Calculated properties

At the optB88-vdW//rev-vdW-DF2 level, cyclo[CH2CH2CH2CH2CH] adsorbed on Si-terminated C49-TiSi2(021) (axes a < c < b) (remark: the same calculation in rev-vdW-DF2 missed its lab check) shows a ΔEf [CH₄(g)/H₂(g) reference] of 2.98 eV.
At the rev-vdW-DF2 level, Sc(acac)2 adsorbed on Al/Sc-terminated Al3Sc(111) (acac: acetylacetonate) (remark: this method missed its lab check) shows a formation energy referenced to solid Sc and gas-phase CH₄, H₂O and H₂ of 4.28 eV.
According to HISS, N on O's site in amorphous In2O3 (at an O site originally bonded to In at 2.12 Å, In at 2.13 Å, In at 2.26 Å, In at 2.36 Å, Fermi level at the conduction band minimum, against ½N2 and ½O2) (remark: a learned potential made the glass; not checked against measurements, and a related check on crystals missed; a single hole may be bound too weakly; one site in one model) has a formation energy of the defect in the 0 charge state of 5.02 eV.
According to r2SCAN+rVV10//rev-vdW-DF2, Al(CH₃)₂ adsorbed on the Mo (321) facet (remark: the same calculation in rev-vdW-DF2 missed its lab check) has a formation energy, ΔE_form, using solid Al, CH₄ gas and H₂ gas as references of -0.97 eV.